[r2SCAN+rVV10] hydroxylated alpha-phase Al2O3 (0001) with 15.3 × 10¹⁴ bridging OH groups per cm², Ta atom (in Br5Ta; bonded to 5 Br, and to O of the surface) of reacted TaBr5 (turned into Br5HOTa (with OH from the slab, with no bond to the surface)), surface concentration Γ = 0.73 nm⁻² (remark: other products may be lower): minimum Ta–Br bond length = 2.49 Å, longest Ta-Br bond distance = 2.56 Å, r(Ta_ads–O_surf) = 1.95 Å, height relative to the topmost heavy atom of the surface before adsorption = 3.0 Å